PbMn$_{2}$O$_{6}$ (11$\bar{2}$0) (P$\bar{3}$1m), thickness t = 7.4 Å
functional: PBEsol+DMFT
remark: not the ground state
largest lasting magnetic moment of any d shell in the paramagnetic regime: 2.840 μ_B
largest unscreened (instantaneous) d-shell local moment: 3.071 μ_B

Ni$_{6}$SnTe$_{2}$ (100) (I4mm), thickness t = 3.7 Å
functional: PBEsol+DMFT
largest lasting magnetic moment of any d shell in the paramagnetic regime: 0.509 μ_B
largest unscreened (instantaneous) d-shell local moment: 1.023 μ_B
quasiparticle mass enhancement 1/Z: 1.973